Simulation summary

NaAlB2O5 (#1) by r2SCAN+rVV10 -> formation energy -2.72 eV/atom
CsAu4P4 (I-4m2) by PBEsol -> formation energy -0.18 eV/atom
Nd6Ti8O25 (#36) by r2SCAN -> formation energy -3.51 eV/atom
RbGeCl3 (rubidium germanium chloride) (#160) by HSE06 -> formation energy -1.37 eV/atom
Cs2TiMoN4 (#216) by LDA -> formation energy -0.99 eV/atom
half-Heusler TiRhSn by r2SCAN+rVV10 -> formation energy -0.63 eV/atom
K3Pd4Bi4 (#6) by r2SCAN+rVV10 -> formation energy -0.32 eV/atom
ScNiAs (#216) by r2SCAN+rVV10 -> formation energy -1.09 eV/atom
Re3N (#187) by r2SCAN -> formation energy -0.10 eV/atom
LiSnN (#166) by r2SCAN+rVV10 -> formation energy -0.25 eV/atom
NaPS3 (#161) by r2SCAN+rVV10 -> formation energy -0.62 eV/atom
BaCu4Se3 (Cmcm) by r2SCAN -> formation energy -0.70 eV/atom
Ra5Cu2As2F6 (R-3m) by PBEsol -> formation energy -2.50 eV/atom
BaSrInNbO6 (#216) by r2SCAN -> formation energy -2.88 eV/atom
BaRuB (#129), no spin by r2SCAN -> formation energy -0.30 eV/atom
NaCdPb (#129) by PBE -> formation energy -0.11 eV/atom